Calculated properties

HSE12s predicts that CaMg2Ga2 in I4/mmm, #139 has a volume of 23.1 Å³/atom.